DFT results

Within RS-DDH, C2N2 (space group Pbca) (at 4 GPa) is found to have a calculated VBM–CBM gap of 7.02 eV.

HfZrN2 (space group P63/mmc) was studied in PET-OMat-S (machine-learned potential), where its bulk modulus equals 237 GPa.

Fe7Ga (space group I4/mmm) (+3% biaxial strain in the (110) plane, other dimensions held) was studied in r2SCAN meta-GGA, where its magnetic moment equals 2.31 μ_B/atom.

Within HSE06 hybrid DFT, A-type Y2O3 (space group P-3m1) (+0.75% uniaxial strain along [1-100]) is found to have a calculated VBM–CBM gap of 5.70 eV. In experiments on unstrained Y2O3 (Ia-3), the band gap is 5.8 eV.

rutile-type IrO2 (-3.6% biaxial strain in the (110) plane) was studied in optB88-vdW, where its near-Fermi-level density of states (DOS, window half-width ≈ 0.2 eV) equals 0.458 states/eV per atom.

LaCuAl3 (space group I4mm) was studied in HSE06 hybrid DFT (remark: doubtful: it includes the strain energy of another functional's geometry), where its enthalpy of formation equals -0.54 eV atom⁻¹.

Within r2SCAN meta-GGA, Zr3MoC2N2 (space group P-6m2) is found to have a density ρ of 7.461 g/cm³, a mean distance to the closest neighbouring atom of 2.255 Å, a lattice parameter a of 3.151 Å, a cell length c of 10.91 Å and an average Mo-site bond length (6 nearest neighbors) of 2.203 Å.

CdBe5S5Se (space group P3m1) was studied in r2SCAN meta-GGA, where its cell volume per atom equals 16.5 Å^3/atom.

VZn3 (space group Fm-3m) was studied in r2SCAN meta-GGA, where its density ρ equals 7.265 g/cm³, its mean distance to the closest neighbouring atom equals 2.637 Å, its lattice parameter a equals 6.090 Å and its average Zn-site bond length (12 nearest neighbors) equals 2.773 Å.

BaPd2P4 (space group I4/mmm) was studied in HSE06 hybrid DFT (remark: without LO-TO splitting), where its maximum zone-center phonon frequency (no LO-TO splitting) equals 497 cm^-1.

Within DD-r²SCANH+SOC, CaMgBiCl (space group R-3m) is found to have a calculated minimum direct band gap of 1.996 eV.

GeBi2SeTe3 (space group R3m) was studied in rVV10, where its frequency of the lowest Γ-point optical mode (negative values denote imaginary frequencies) equals 32.38 cm^-1.